With DFT-r2SCAN, we obtain for the (001) surface of UCoAs2 in P4/nmm (ending in U over As) a WF of 2.69 eV.
With DFT-r2SCAN, we obtain for the monoclinic PdNiSi2(10-1) surface in P2_1/m, no. 11 (terminated by NiPd over Si) a WF of 4.72 eV.